Calculated properties

Crystal; Space group; System; Theory; Remark; Result
SrCuTeF; P4/nmm; Y incorporated on the Sr sublattice (YSr), 25% Y; r²SCAN+D3(BJ); -; "computed largest eigenvalue gap in the neighborhood of the Fermi level 1.370 eV; computed ε(lowest unoccupied) − ε(highest occupied) 0.109 eV"
NaAgF₂; R3̄m; -; r²SCAN; -; lowest zone-centre optic mode frequency (negative when imaginary) 83.40 1/cm
Mg₃Cd₂HgTe₆; Cm; -; PET-OMat-S+D3(BJ) (machine-learned potential); -; mean atomic volume 34 Å^3/atom
PtCu₅; P2/m; -; MEAM (force field); -; lowest zone-centre optic mode frequency (negative when imaginary) 73.22 1/cm
BaCaSn₂O₆; Pmn2₁; neutral O vacancy defect (VO) (site 2 of 4), 40-atom cell, from the pure elements; MACE-MPA-0+D3(BJ) (machine-learned potential); -; defect formation energy 4.4 eV
VAu₃; P4/nmm; -; SevenNet-l3i5 (machine-learned potential); doubtful: it relaxed to a cell whose proportions differ from the given one's by over 8%; formation energy from the elements 0.0 eV per atom
YIrSi₃; I4mm; (1 0 0) slab, 6.2 Å film; HSE12s; doubtful: it includes the strain energy of another functional's geometry; surface energy γ 1.4 J/m2
Ba₂RuRhGe₂; P4̄m2; -; SG4; -; D(E) averaged from about 0.4 eV below to about 0.4 eV above E_F 0.585 states/eV per atom
YSc₂Ni₃; -; (110)-cut slab, about 9 Å thick, with Hf for the outermost Sc; HISS; -; D(E) averaged from about 0.2 eV below to about 0.2 eV above E_F 0.544 states/eV per atom
Mg₂CuAl; P4mm; (1 1 0) slab, 6.4 Å film; OFR2; doubtful; D(E) averaged from about 0.2 eV below to about 0.2 eV above E_F 0.453 states/eV per atom
W₃Mo₃Al₂; R32; (101̄0) slab, 10.1 Å film; PET-MAD-S 1.6 (machine-learned potential); -; surface energy γ 3.1 J/m2
Ru4Pd2Ni2Si5Ge3; Cm; -; HSE; -; mean atomic volume 14 Å^3/atom
Cr4PtRh11; I4/mmm; -; PBEsol+DMFT; -; "largest persistent d-electron local moment in the paramagnet 2.023 Bohr magnetons; maximum equal-time d-shell moment 2.834 Bohr magnetons"
ZnN₂O₆; Pa3̄; Si incorporated on the N sublattice (SiN), 1 in 8; r²SCAN; -; "unit-cell edge length a 7.592 Å; average nearest-neighbor distance at the 3-coordinate dopant site 1.556 Å; volume change per atom 4.095 %"
CoNi₃Si₄; Pmc2₁; (0 1 0) slab, 11.3 Å film; BLYP; -; D(E) averaged from about 0.2 eV below to about 0.2 eV above E_F 0.387 states/eV per atom
B-V2O5; C2/c; N substituting for O (site 1 of 3), 3.33% N; HSE; -; "unit-cell edge length a 11.85 Å; cell parameter along the b axis 4.664 Å; unit cell dimension c 5.382 Å; average nearest-neighbor distance at the 2-coordinate dopant site 1.854 Å; volume change per atom 0.984 %"